First-principles data

DFT-PBEsol predicts that Al1 Cd1 In1 O4 [R3m] has a formation energy of -1.96 eV/atom.

PBEsol+SOC predicts that Ni1 Pt1 S2 [Pmmm] (+3% biaxial strain in the (001) plane) (remark: doubtful) has a density of states within about 0.2 eV of the Fermi level of 0.173 states/eV per atom and a mean Fermi velocity of 2.270 10⁵ m/s.